Calculated properties

At the RPBE//rev-vdW-DF2 level, CH3CH2I* → CH2CH2I* + H* on Mo(110) precovered with 10.7 O/nm² (slab cell with a surface area of 1.12 nm²) (remark: the layer has a lower arrangement that the search missed; the barrier may be too high, as the path starts above the reactants' lowest state; the layer rearranges into a higher form than its reference, and a lower one may exist; the clean surface's value is doubtful; further bonds break past the saddle) shows a ΔE_TS relative to the clean surface (gas-phase reference for both) of 1.68 eV.
At the PBEsol level, Al,Nb-codoped polar orthorhombic HfO2 (Pca2₁) with 6.25% Al and 6.25% Nb on the cation sites (film orientation (001), biaxial strain -2%, one Hf28Al2Nb2O64 SQS, switching path: uniform, via tetragonal) (remark: the same calculation in r2SCAN+rVV10 missed its lab check; the tetragonal structure is distorted; real films switch at far lower fields) shows an intrinsic coercive field from the maximum slope of the switching path, forward of 15.4 MV/cm and a homogeneous-switching coercive field from the path's steepest slope, backward of 20.1 MV/cm.
At the r2SCAN level, a Mn-on-Zr substitution in monoclinic ZrO2 (No. 14) (total magnetic moment 1 μB for q = +2 and 2 μB for q = +1) (remark: the spin is unsure; may be a broken-symmetry spin state; one charge would lose its carrier to a band; the host also self-traps holes; such energies were too low in their lab check) shows a vertical photoionization energy for hole emission from charge state +2 of 0.49 eV.
According to optB88-vdW//rev-vdW-DF2, Si2H6 on the Si-terminated tetragonal WSi2(112) surface at an initial Cl coverage of 8.0 atoms/nm² (slab cell with a surface area of 1.24 nm²) (remark: the same calculation in rev-vdW-DF2 missed its lab check on clean surfaces; the surface itself rearranges; the layer has a lower arrangement that the search missed; may include a further rebuilding of the surface) has a chemisorption or physisorption energy (negative if bound) of -0.44 eV and a shift in adsorption energy vs. the clean surface (positive if weaker) of 0.02 eV.
According to DD-PBE0 on HSE06 geometries, substitutional Au in diamond-cubic Ge (at the measured lattice, charge 0, spin 1/2, about Cs symmetry, nucleus: Au with 4 Ge at 2.42 to 2.48 Å, part of the defect, 2.48 Å from the atom with the most spin) (remark: transition-metal guests' couplings missed their lab check; sensitive to the k-mesh; rough, as it's sensitive to the k-mesh; the orbital term is left out, and may be large) has a ¹⁹⁷Au isotropic hyperfine coupling constant of -17.0 MHz and a b(¹⁹⁷Au) (A_∥ = A_iso + 2b) of 11.1 MHz.
According to r²SCAN+rVV10//rev-vdW-DF2, NH3 on Ru(10-15) precovered with C6H10 (2,3-dimethylbutadiene) at 1.2 per nm² (1.69 nm² cell, dmbd: 2,3-dimethylbutadiene) (remark: the same calculation in rev-vdW-DF2 missed its lab check on clean surfaces; the clean surface's cell may differ in width) has a shift in adsorption energy vs. the clean surface (positive if weaker) of 0.15 eV.
At the PBEsol ΔSCF on r²SCAN geometries level, the Cd-F pair (Cd_Ga–F_N) in wurtzite GaN (charge -1, atom: Ga with 1 F at 1.88 Å and 3 N at 1.90 to 1.92 Å, 1.9 Å from the defect) (remark: such values missed their lab check, which had only other elements) shows a Ga 2p XPS chemical shift relative to the defect-free host of 0.16 eV.
According to r²SCAN+rVV10, a Cl atom (bonded to Hf; one of 2 alike) of intact adsorbed HfCl4 on bare In0.5Ga0.5As(110) surface (coverage 0.69 × 10¹⁴ cm⁻²) (remark: the alloy is an ordered stand-in) has a bonded Cl–Hf distance of 2.37 angstrom and a height h above the top non-H atom of the adsorbate-free slab of 2.5 angstrom.
At the HSE06 level, Y on Hf's site next to a vacancy of O in HfZrO4 (Pc) (polar orthorhombic phase, Hf and Zr in alternate (001) planes, charge 0, spin 1/2, on the O site with 2 Hf and 1 Zr at a mean 2.11 Å, about C1 symmetry, nucleus: Hf with 6 O at 2.02 to 2.22 Å, 3.6 Å from the atom with the most spin) (remark: the isotropic part lacks core polarization) shows a smallest-magnitude principal value of the ¹⁷⁷Hf hyperfine tensor of 45.1 MHz, a ¹⁷⁷Hf principal hyperfine coupling constant (middle by magnitude) of 47.3 MHz and a largest-magnitude principal value of the ¹⁷⁷Hf hyperfine tensor of 69.9 MHz.
According to LC-ωPBE-D3(BJ)/SMD//B3LYP-D4, H3O⁺-mediated hydrolytic cleavage of the Si–Si bond in the silicon model cluster Si(SiH3)2F-SiH3 in aqueous acid (3 extra explicit H2O, [etchant] = 1 M, second alternative to the lowest path found, associative) (remark: this method missed its lab check; probably too high, as the hydronium must stay beside the bond) has a Gibbs free energy barrier at 25 °C (largest rise from the reactants or any preceding minimum) of 183.9 kJ mol⁻¹.
According to r2SCAN, an O atom (bonded to 3 In and 1 Ga; 2.89 Å from the defect) at an O vacancy with one H 2.1 Å away (charge -1; as H on metal; the missing O was bonded to 2 In and 1 Ga; the metals nearest to the vacant site are Ga at 1.6 Å, In at 2.0 Å, In at 2.2 Å, In at 3.7 Å and Ga at 3.7 Å) in amorphous indium gallium oxide with an atomic In:Ga ratio of 1:1 (remark: such values missed their lab check; a learned potential made the glass; it may ionize in a larger cell; metals trap two of the electrons, and in HSE06 such forms are almost never as stable as charge +1) has a ¹⁷O C_Q of 1.73 MHz and a η_Q of 0.65.
At the r²SCAN on r²SCAN+rVV10 geometries level, an F atom (bonded to W; accepting 2 H bonds from O) of intact adsorbed WF6 on β-Si3N4(0001) slab terminated by 6.0 OH and 6.0 NH per square nanometer of surface (coverage 0.67 × 10¹⁴ cm⁻²) (remark: the surface is metastable, as it has a lower form; a bond of the surface opens) shows a ground-state Bader charge of F of -0.72 e, a Bader charge of F with the core hole (hole charge included) of -0.01 e and an adsorbate Bader electron gain in the core-hole state (overstates charge transfer) of 0.16.
According to r²SCAN ΔSCF on r²SCAN+rVV10 geometries, a surface O atom (bonded to Ti, and to Ti of the adsorbate; 0.5 Å below the adsorbate-free surface's top heavy atom) beside the adsorbed product of the step O-H* + TiBr4 → O-TiBr3* + HBr on hydroxylated anatase TiO2(001) slab with 4.7 terminally bound OH per nm² of surface (coverage 0.78 × 10¹⁴ cm⁻²) (remark: its lab check passed, but had no case like this; the real surface's full reconstruction is left out; the product may have lower forms) has an O 1s binding energy (referenced to the vacuum level of the adsorbate-free surface, calibrated to one measured line) of 535.77 eV, a ΔE_B(O 1s) relative to the substrate line of 0.12 eV, an O 1s BE shift from the substrate line (initial-state part only) of -0.02 eV and a relaxation contribution to the O 1s chemical shift with respect to the substrate peak of 0.14 eV.
At the HSE06 on r²SCAN geometries level, a Ga atom (neighbours O at 1.84, 1.84, 1.90 and 2.00 Å; nearest metal Zn at 2.80 Å; 2.71 Å from the defect) at an O vacancy (charge +1; the missing O was bonded to 2 Ga and 1 Zn; nearest metals Ga at 1.9 Å, Zn at 2.2 Å, Ga at 2.7 Å, Ga at 3.1 Å and Ga at 3.3 Å) in amorphous gallium zinc oxide with an atomic Ga:Zn ratio of 2:1 (remark: a learned potential made the glass; this form is never the stable one in HSE06) shows a s-orbital spin population in the atom's PAW sphere of 0.001 electrons, a p spin population ρ_p inside the atom's PAW sphere of -0.001 electrons and a n_d↑ − n_d↓ in the atom's PAW sphere of 0.000 electrons.
At the rev-vdW-DF2 level, cyclo[C(CH3)(Si)CHCHCHCH]/HfSi(210) (Si termination, b < c < a) (remark: some starts fell apart, so it may be short-lived) shows a shortest adsorbate-surface Si-Si bond length of 2.44 angstrom, a smallest bond length between Si of the adsorbate and Hf of the surface of 2.63 angstrom, a smallest bond length between C of the adsorbate and Hf of the surface of 2.63 angstrom, a longest intra-adsorbate C-C bond length of 1.52 angstrom and a d_C–Si of the adsorbed species of 2.02 angstrom.
At the r²SCAN molecular dynamics level, one impact of a neutral 25 eV H atom on initially adsorbate-free p(2×2) asymmetric-dimer Si(100) slab with F added at an areal density of 13.5 nm⁻² (normal incidence, b(F) = 0.72 Å and b(Si) = 1.81 Å, with F 1.0 Å above and Si 0.2 Å below the top, T_s = 0 K) (remark: the slab is thin for this impact; one trajectory, not a mean) shows a total kinetic energy of the atoms remaining at the end of the 107 fs trajectory of 1.24 eV, a ΔE_pot at end of run (107 fs) of 1.28 eV and an energy lost to the surrounding solid (modeled as damping) by the end of the simulation at 107 fs of 1.44 eV.
At the PBEsol on r²SCAN geometries level, substitutional In on the Ti site in amorphous TiB2 (average over sites) (remark: not checked against measurements; a learned potential made the glass; some hops differ from the host atom's; sites were chosen for an easy hop of the host's atom) shows a solute–vacancy binding energy for an adjacent Ti vacancy (positive = attraction) of 0.35 eV and an activation energy of the vacancy hop relative to that of Ti itself (difference in barriers minus vacancy binding) of -1.24 eV.
According to r2SCAN, the (111) surface of CdS (F-43m) (20.4 Å slab, relaxed in the 1×1 cell, cut between atomic planes 2.54 Å apart, with Cd outermost on one side and S on the other) (remark: may depend on the slab's thickness) has a work function (on the side cut with Cd outermost) of 2.78 eV and a work function (on the side cut with S outermost) of 7.23 eV.
At the RPBE level, N diffusion along the coincidence interface of Ru(0001) with Ti-terminated TiN(111) (domain-matched at 16:13 surface unit cells, 13.9° twist, TiN carrying strains of 0.3% and 0.3%) (remark: the same calculation in r2SCAN missed its lab check; an idealized interface) shows an energy difference between substitutional N and the most stable state of N there of 1.69 eV and an energy of the N interstitial relative to the lowest-energy N configuration there of 0.00 eV.
At the PBEsol level, the band of the O-H stretch of weakly hydrogen-bonded OH bonded to Si (the lower in wavenumber of 2 such; one mode per cell) at the reacting site before the step Mg-O-H* + Hf(NMe2)4 → Mg-O-Hf(NMe2)3* + HNMe2 (earlier: MgCp2 binds at O-H and loses Cp as CpH, then H2O replaces the grafted group's Cp with OH, releasing CpH) on α-cristobalite SiO2(101) with a single-silanol density of 4.9 nm⁻² (1.6 nm² per periodic cell) (remark: not checked against measurements; other bonds also changed, which the equation doesn't show) shows a per-cell infrared absorption intensity for light polarized normal to the surface of 0.0 km/mol.
At the optB88-vdW//rev-vdW-DF2 level, the reaction AlCpCl2* → AlCpCl* + Cl* on Al/Cu-terminated η2-CuAl(001) (axes b < c < a) (remark: this method puts whole depositions too far uphill) shows an energy of reaction with all species adsorbed separately of 0.41 eV.
At the r2SCAN level, a Ge dangling bond (backed by three O) with added O near the interface of GeO2 on Ge(001) (3.6 Å into the a-GeO2 from interface 2) (remark: one site in one model; a nearby site is lower; a lower state of another sort isn't counted; the site was built around H, so may be tight; a lower structure may be missing; the passivant also bonds to other atoms; its rebonding leaves an atom further out short of a bond; not checked against measurements) shows an energy gain on capture of a free O atom (positive if bound) without change of the charge state 0 of 5.37 eV, a binding energy relative to an isolated O atom with the Fermi level at Ge midgap (positive = bound) of 5.37 eV and a dissociation energy to release a free O atom with the Fermi level at the CBM of Ge (positive if bound) of 5.41 eV.
According to r²SCAN+rVV10, the reaction Mg(C5H5)2(g) → MgC5H5* + C5H5* (dissociative adsorption; MgC5H5 goes to the In atom and C5H5 to the P atom) at two top atoms that face each other across a trough (bare In and bare P) on clean InP(110) surface (in-plane supercell area 1.47 nm²) (remark: not checked against measurements) has an adsorption energy before reaction, E(adsorbed) − E(separated) of -1.10 eV and an energy change on going from the separated reactants to the product of 0.11 eV.
At the ωB97X-D3(BJ) level, the gas-phase protolysis WBr5 + CH3OH → W(CH3O)Br4 + HBr shows a r(W–O) for the bond formed in the first product of 1.78 angstrom, a MBO of the newly formed W–O bond in product 1 of 1.31, a Hirshfeld charge of W in the first product of 0.49 e, a length of the new hydrogen–bromine bond in the second reaction product of 1.42 angstrom and a BO_Mayer(H–Br) of the new bond in product 2 of 0.99.